First-principles data

crystal & symmetry & system & lab value & functional & remark & result \\
\hline
RuCoNi & No. 25 & (010) facet, thickness t = 5.3 Å & - & r²SCAN & - & magnetic moment per atom 1.16 μB per atom \\
delafossite copper gallium oxide & No. 166 & Mo at the Cu position (Mo(Cu)), with 25% molybdenum & - & r²SCAN+rVV10 & - & cell spin magnetic moment 4.984 μ_B \\
LiLa2FeO6 & No. 148 & Bi at the Fe position (Bi(Fe)), 1/4 substitution & - & r²SCAN & not the ground state & unit-cell parameter a 5.534 Å; c lattice constant 13.32 Å; mean distance between the dopant and its 6 nearest neighbours 2.062 Å; atomic volume change ΔΩ/Ω_0 5.030 % \\
CdSnZn2Te4 & No. 82 & (100) facet, thickness t = 13.0 Å & - & LDA & doubtful: the cells may differ in a second way, such as a distortion that only some of them made, so their differences needn't come from the stated change & IP 5.07 eV \\
paramelaconite (Cu4O3) & - & W at the Cu position (W(Cu)) (4-fold site), 1/16 substitution & - & r²SCAN+D3(BJ)-ATM & doubtful: it includes the strain energy of another functional's geometry & ΔE_sub -0.06 eV \\
sodium hexafluorostannate (Na2SnF6) & No. 162 & neutral F vacancy (V(F)), 27-site supercell & - & r²SCAN+D3(BJ) & - & calculated max. energy gap near E_F 3.317 eV; calculated HOMO-LUMO energy gap ΔE_HL 1.191 eV \\
Zr6GaBi2 & No. 189 & - & - & HSE & - & DOS within ~0.2 eV of E_F 0.279 states/eV per atom \\
Sc4ZrRu5 & No. 123 & (110) facet, thickness t = 9.0 Å & - & v2-sregTM & - & DOS within ~0.2 eV of E_F 0.933 states/eV per atom \\
Y6MoO12 & R-3 & - & - & B1WC & - & calculated max. energy gap near E_F 3.803 eV; calculated HOMO-LUMO energy gap ΔE_HL 3.803 eV \\
Au3In & - & thin (001)-oriented layer, thickness ≈ 10 Å & - & GGA-PBEsol & doubtful & vacuum work function 4.78 eV \\
epsilon-Fe5Al8 & - & - & - & r²SCAN+rVV10 & - & DOS within ~0.4 eV of E_F 0.349 states/eV per atom; spin polarisation in the vicinity of the Fermi level -35.44 %; highest spin magnetic moment among all atomic sites 2.186 μ_B \\
aluminum nitride (AlN) & - & Nb at the Al position (Nb(Al)), 1/24 substitution & undoped AlN (P63mc): band gap = 6.0 eV (direct) & LDA & - & calculated max. energy gap near E_F 2.987 eV; calculated HOMO-LUMO energy gap ΔE_HL 0.429 eV \\
Sn2GeSi & Pm & - & - & LDA & - & calculated electronic band gap 0.00 eV \\
CoAu5 & No. 123 & (101) facet, thickness t = 11.1 Å & - & r²SCAN & - & vacuum work function 5.05 eV \\
Ge7C & No. 25 & - & - & LDA & - & DOS within ~0.4 eV of E_F 0.070 states/eV per atom \\
MgZn5O6 & C2/m & (100) surface, 12.8 Å film & - & GGA-PBEsol & - & surface energy γ 0.78 J/m2 \\